Calculated properties

Crystal & Case & Method & Remark & Formation energy at the electrode's Fermi level (against α-rhombohedral B) [eV] \\
\hline
interstitial B in a stack of amorphous HfO2 between TiN(001) electrodes with 5.2 extra O per nm² & 2.4 Å from the terminating plane of the electrode at interface 1, density per area 8.6×10¹³ cm⁻² & r²SCAN & one site in one model; includes a wider rearrangement of the stack; not checked against measurements & -1.56 \\